Experimentally, Cu2CdGeSe4 (Pmn21) has a band gap of 1.2 eV (wurtz-stannite, 300 K, direct). When orthorhombic copper cadmium germanium selenide is calculated with DFT (r2SCAN), the computed widest DOS gap near the Fermi level E$_F$ is 0.308 eV and the computed highest occupied to lowest unoccupied eigenvalue gap is 0.208 eV.
We ran BEEF-vdW on a neutral O vacancy in La4Cu2O in I4/mmm (35-atom cell) and found that its density of states N(E) averaged over approximately E$_F$ ± 0.4 eV is 0.983 states/eV per atom.
When the (010) surface of Mg2ZnO3 in Ama2 (7.9 Å film) is calculated with HISS, the computed lowest direct bandgap is 4.726 eV.
When carbon at the nitrogen position (site 1 of 4) in ordered Hf$_{0.625}$Zr$_{0.375}$N in P2/m, monoclinic (12.5% C doping) is calculated with DFT (r2SCAN), the density of states N(E) averaged over approximately E$_F$ ± 0.4 eV is 0.265 states/eV per atom.
We ran DFT (r2SCAN) on Pt$_4$As$_7$N in R3, rhombohedral (remark: doubtful: it includes the strain energy of another functional's geometry) and found that its energy relative to the composition-weighted average of PtN$_2$ and PtAs$_2$ in their Pa-3 forms is 150.7 meV/atom.
We ran DFT (PBEsol) on the (100) face of La$_2$Rh$_2$Bi intermetallic in P4/mbm, tetragonal (3.8 Å thin film) and found that its surface formation energy is 1.06 J/m2.
We ran r2SCAN+SOC on the (110) face of SrZrPt$_2$ intermetallic in P4/mmm, tetragonal (9.6 Å thin film) (remark: doubtful: it includes the strain energy of another functional's geometry) and found that its surface formation energy is 0.93 J/m2.
When Se substituting for F (site 5 of 6) in AuAs2F12 in P-1 (1 in 24) is calculated with r2SCAN+D3(BJ), the cell length a is 5.181 angstrom, the lattice parameter b is 5.321 angstrom, the lattice constant c is 8.767 angstrom, the mean distance between the dopant and the closest atom is 2.376 angstrom and the lattice volume change on a per-atom basis is 7.090 %.